Simulation summary

Compound	Symmetry	System	observed	Theory	Remark	Result
Nb3Cr	P4/mmm, #123	-	-	SevenNet-l3i5 (machine-learned potential)	doubtful	energy relative to the C2/m phase -58.23 meV per atom
Ag2SiTe3	Cm	-	-	HSE06	-	computed energy gap 0.00 eV
CoIr3	I4/mmm, #139	in the CoPt3 lattice	-	HSE06	-	net magnetic moment μ 0.72 μB/atom
A15 Ta3Au	-	[110] axis strained uniaxially by -1.2%	unstrained Ta3Au (A15, Pm-3n): band gap = 0 eV (a metal, no gap)	LDA	-	computed energy gap 0.00 eV